Computed values

Calculations on thermal ALD of TiN on N/Ti-terminated TiN(100) from TiCl4, then (CH3)3CNH2 (doses: 10 Pa for 2 s then 100 Pa for 10 s, with 5 s purges) with a mean-field microkinetic model on optB88-vdW//rev-vdW-DF2 (worse than guessing on published processes) (remark: this model missed its lab check; the model lacks some of a nitride's states, so a lack of growth may be false; no growth of TiN; that may be false, as this functional puts deposition too far uphill) yield a net N atom uptake per ALD cycle at 400 °C of 0.00 atoms/nm² and a net Ti atom uptake per ALD cycle at 400 °C of 0.00 atoms/nm².